{"compound": "t-hafnium dioxide", "system": "p-type carriers", "method": "PBEsol on HSE06 bands + SOC", "remark": "The mobility isn't shown to be converged with the carriers' mesh of wavevectors; Its two meshes differ by a factor of 1.5 or more, so the mobility and what follows from it may be far off; At their thermal speed the carriers would travel less than 0.5 nm between collisions, so transport in bands, which the calculation assumes, doesn't hold", "effective density of states (300 K) [×10¹⁹ per cm³]": 29, "modeled Seebeck coefficient at a carrier concentration of 1 × 10¹⁸ cm⁻³ and 300 K [μV/K]": 710, "highest model-predicted power factor (PF) at 300 K [μW/(cm K²)]": 12, "optical dielectric constant": 4.40, "maximum phonon energy [meV]": 91}